Compound & Space group & Functional & Remark & Bulk modulus [GPa] \\
\hline
triclinic CdPb$_{5}$S$_{2}$Se$_{4}$ & #1 & MACE-MPA-0 (machine-learned potential) & - & 20 \\
AgIn3As2Te2 & P-4m2 & GGA-PBEsol & - & 50 \\
tetragonal Hf$_{3}$Ru$_{2}$Co & #123 & PET-OMat-S (machine-learned potential) & - & 176 \\
CaZrNb2B8 & Immm & GGA-PBEsol & - & 238 \\
cubic BiAuF$_{6}$ & #225 & MACE-MPA-0 (machine-learned potential) & doubtful: the cell is unstable against strain in DFT & 64 \\
tetragonal Ag$_{2}$CuSbSe$_{4}$ & #121 & PET-MAD-S 1.6 (machine-learned potential) & - & 52 \\
MgCd2Sn & P4/mmm & GGA-PBEsol & - & 54 \\
trigonal LiPd$_{2}$Ni$_{9}$ & #164 & GGA-PBEsol & - & 194 \\